Calculated properties

We ran r2SCAN meta-GGA on Ti6Ga2Al (P-62m) and found that its Bader partial charge averaged over Ti sites is 0.85 e, its Bader partial charge averaged over Ga sites is -1.68 e and its Bader partial charge averaged over Al sites is -1.73 e.